Formula	Space group	Case	Functional	Result
ZnLuMg	P-62m	-	rMS-RPBEl	formation enthalpy -0.24 eV/atom
Ba4SbICl4	Cm	+0.5% uniaxial strain along [010]	DFT-r2SCAN	calculated smallest valence-to-conduction band gap at the same k-point 1.937 eV